{"formula": "amorphous-phase GeSe2", "case": "one H2O molecule, at the saddle point of the hop through one cell's limiting aperture, centered 2.05 Å from the closest atom of the undeformed glass, nearest contact H–Se 2.26 Å", "xc": "r²SCAN+rVV10", "remark": "a learned potential made the glass; a lower path may be missing", "7th highest harmonic frequency from the guest-only partial Hessian [1/cm]": 200, "8th highest harmonic frequency from the guest-only partial Hessian [1/cm]": 110}
{"formula": "the gas-phase ligand exchange RuF5 + SiCl4 → RuClF4 + SiCl3F", "xc": "transition-state theory with Eckart tunneling on r²SCAN-D4//ωB97X-D3(BJ)", "remark": "not checked against measurements; overstated, as the saddle lies below the reactants", "log₁₀ of the second-order rate constant (cm³ molecule⁻¹ s⁻¹) in the infinite-pressure limit at 100 °C": -10.2, "log₁₀ of the second-order rate constant (cm³ molecule⁻¹ s⁻¹) in the infinite-pressure limit at 200 °C": -11.1, "log₁₀ of the second-order rate constant (cm³ molecule⁻¹ s⁻¹) in the infinite-pressure limit at 300 °C": -11.8, "log₁₀ of the second-order rate constant (cm³ molecule⁻¹ s⁻¹) in the infinite-pressure limit at 400 °C": -12.2}